First-principles data

crystal & symmetry & system & theory & E_vac − E_CBM [eV] \\
\hline
(1 0 1) tetragonal AlCu2InS4 surface & #82 & outermost layer S, subsurface In, S and Al, from the bulk band edges & r2SCAN & 4.28 \\
(0 0 1) monoclinic Cu2Ga2SSe3 surface & #5 & outermost layer Se, subsurface Ga, from the bulk band edges & r2SCAN & 4.43 \\
Cu2ZnSiTe2Se2 & Fmm2 & (010) surface, ending in half a plane of Cu2Te2 over ZnSiSe2, from the bulk band edges & r2SCAN & 4.59 \\
Y2Co(SO4)2(TeO3)2 & P-1 & (001) surface, ending in Y over O, from the bulk band edges & HSE06 & 2.81 \\
orthorhombic aluminium titanate (Al2TiO5) & #36 & (0 1 0) face, outermost layer O (out of AlO2), subsurface Ti, O, O, Al, AlO (out of AlO2) and 2 O, from the bulk band edges & HSE06 & 5.33 \\
(0 1 0) orthorhombic AuS4V2 surface & #44 & outermost layer 2 S, subsurface 2 V, from the bulk band edges & HSE06 & 5.87 \\
(1 0 0) aeschynite-type CrO6WY surface & - & outermost layer a half layer of O, subsurface a half layer of O, WO, Cr, O, Y, 2 O, 2 O, Y, O, Cr, WO, 2 O, 2 O and WO, from the bulk band edges & HSE06 & 4.86 \\
(10-12) hexagonal AlInO3 surface & #194 & outermost layer a half layer of O, subsurface AlO, from the bulk band edges & r2SCAN & 5.09 \\